DFT results

## Zn on Al's site near the interface of amorphous Al2O3 on amorphous In3GaZn2O8, 1.2 Å into the amorphous Al2O3 from interface 2, at a site bonded to 4 O
hybrid DFT (HSE06) results
remark: one site in one model; shallow levels aren't counted
stable defect charge at E_F − E_V = 0, with E_V that of a-In3GaZn2O8: 1 e
stable charge state at the CBM of amorphous In3GaZn2O8: -1 e